Simulation summary

DFT (PBEsol) run on Be2SSe (No. 122) (remark: without LO-TO splitting) finished: highest phonon wavenumber at q = 0 (without LO–TO splitting) = 636 cm⁻¹
r2SCAN meta-GGA run on GaBiS2 (No. 13) finished: mean Bi–neighbor distance (2 nearest neighbors) = 2.788 angstrom
SOGGA run on VTaCN (No. 157) finished: D(E) averaged from about 0.4 eV below to about 0.4 eV above EF = 0.448 states/eV per atom
r2SCAN+SOC run on FePtCu2 (P4mm) finished: D(E) averaged from about 0.2 eV below to about 0.2 eV above EF = 0.496 states/eV per atom, maximum site-projected spin moment = 3.133 Bohr magnetons, highest atom-resolved orbital moment mL in absolute value = 0.064 Bohr magnetons